First-principles data

r²SCAN+SOC run on WCuAl4 in Cmme, orthorhombic, (110) surface, 6.7 Å film finished: work function φ = 4.32 eV
PBEsol run on 2H delafossite AgAlO2, neutral H in an interstitial position, 32-atom cell (remark: doubtful) finished: M_tot per cell = 0.116 μ_B, largest atomic spin magnetic moment = 0.017 μ_B
PBEsol run on MoPt2 in Immm finished: density of states within about 0.2 eV of the Fermi energy = 0.595 states/eV per atom, average vF = 5.471 10⁵ m/s
PBE run on Ga2AlInO6 in R3 finished: theoretical largest energy gap near the Fermi level = 2.702 eV, theoretical E_LUMO − E_HOMO = 2.702 eV
PBEsol run on ordered BeZn2TeS0.5Se1.5 in Cm, monoclinic finished: cell volume per atom = 21.8 A^3/atom
PBEsol run on CoNiGeSi3 in R3m, rhombohedral, (11-20) surface, 5.7 Å film finished: surface energy γ = 1.62 J m⁻²
PBEsol run on Fe3Co in Pmma, orthorhombic, (100) surface, 4.0 Å film finished: magnetization M = 2.44 μ_B/atom
PBEsol run on Li2NbBiO6 in R3, rhombohedral, W dopant on a Bi site, 1 in 4 finished: a-axis lattice constant = 5.324 Å, c lattice constant = 14.29 Å, doped-site bond distance d_avg, averaged over the 6 nearest neighbours = 1.946 Å, change in average atomic volume = -0.812 %
PET-MAD-S 1.6+D3(BJ) (machine-learned potential) run on ordered In0.5Ga0.5N in P3m1, trigonal, (11-20) surface, 6.7 Å film finished: surface energy γ = 1.61 J m⁻²
PBE+D3(BJ) run on SiPb in P63mc, hexagonal, (11-20) surface, 4.4 Å film finished: CBM depth below vacuum = 4.18 eV
PBEsol run on ordered Ga0.2Al0.8Sb in Cm, monoclinic, neutral Sb vacancy (next to 3 Al and 1 Ga), 50-atom cell, from the pure elements (remark: doubtful) finished: defect formation energy = 3.23 eV
RPBE+D3 run on skippenite (Bi2Se2Te) in R-3m, rhombohedral, 2D slab, 3 layers finished: ionisation energy = 5.49 eV